{"compound": "SnTe2", "space_group": "P-3m1", "system": "(11-20) surface, 10.7 Å film", "method": "optPBE-vdW", "surface energy γ [J m⁻²]": 0.41}
{"compound": "Ba-Ag-In compound Ba2Ag3In6", "space_group": "P-62m, #189", "system": "(10-10)-oriented surface, 22.3 Å film", "method": "WC", "remark": "doubtful: it includes the strain energy of another functional's geometry", "surface energy γ [J m⁻²]": 0.72}
{"compound": "Sr-Ca-Ag compound Sr2CaAg3", "space_group": "P-3m1, #164", "system": "(10-10)-oriented surface, 13.9 Å film", "method": "SOGGA", "remark": "doubtful: it includes the strain energy of another functional's geometry", "surface energy γ [J m⁻²]": 0.69}
{"compound": "scandium nickel gallium germanide Sc4Ni2GaGe4", "space_group": "C2/m, #12", "system": "(110)-oriented surface, 11.4 Å film", "method": "r²SCAN", "surface energy γ [J m⁻²]": 1.76}
{"compound": "Pd-In-Al compound Pd4In3Al", "space_group": "P4/mmm, #123", "system": "(110)-oriented surface, 8.9 Å film", "method": "r²SCAN", "surface energy γ [J m⁻²]": 0.96}
{"compound": "MnN", "space_group": "I4/m", "system": "(110) surface, 5.3 Å film", "method": "r²SCAN", "surface energy γ [J m⁻²]": 0.92}
{"compound": "Os-Ga compound OsGa2", "space_group": "Fddd, #70", "system": "(001)-oriented surface, 4.3 Å film", "method": "WC", "remark": "doubtful: it includes the strain energy of another functional's geometry", "surface energy γ [J m⁻²]": 1.92}
{"compound": "scandium indium nitride ScInN2", "space_group": "P3m1, #156", "system": "(11-20)-oriented surface, 7.1 Å film", "method": "MACE-MPA-0 (machine-learned potential)", "surface energy γ [J m⁻²]": 1.32}
{"compound": "tungsten chromium boride WCrB", "space_group": "Pnma, #62", "system": "(100)-oriented surface, 8.8 Å film", "method": "r²SCAN", "surface energy γ [J m⁻²]": 3.53}
{"compound": "Rb2HOCl", "space_group": "P21/m", "system": "(010) surface, 4.4 Å film", "method": "LDA", "remark": "doubtful: it includes the strain energy of another functional's geometry", "surface energy γ [J m⁻²]": 0.35}
{"compound": "LaInO3 (lanthanum indate)", "space_group": "P63/mmc, #194", "system": "(11-20)-oriented surface, 7.6 Å film", "method": "TM", "remark": "doubtful: it includes the strain energy of another functional's geometry", "surface energy γ [J m⁻²]": 1.04}
{"compound": "InGa4P4As", "space_group": "Cm", "system": "(010) surface, 5.9 Å film", "method": "HSE06", "surface energy γ [J m⁻²]": 0.81}
{"compound": "LiCdBO3 (lithium cadmium borate)", "space_group": "P-1, #2", "system": "(001)-oriented surface, 5.5 Å film", "method": "HSE06", "surface energy γ [J m⁻²]": 0.29}
{"compound": "Mg-Pt-Pd compound MgPtPd4", "space_group": "Cmmm, #65", "system": "(100)-oriented surface, 3.9 Å film", "method": "PBEsol", "surface energy γ [J m⁻²]": 1.85}
{"compound": "Ir2CuAl4", "space_group": "R-3m", "system": "(0001) surface, 13.3 Å film", "method": "PBEsol", "surface energy γ [J m⁻²]": 1.63}
{"compound": "ZrIr2In", "space_group": "I4/mmm", "system": "(100) surface, 6.4 Å film", "method": "HSE12s+SOC", "remark": "doubtful: it includes the strain energy of another functional's geometry", "surface energy γ [J m⁻²]": 2.24}